Calculated properties

When monoclinic In2KCs2I5 (C2/m, #12) is calculated with DFT-PBEsol, the volume per atom is 46.2 A^3/atom.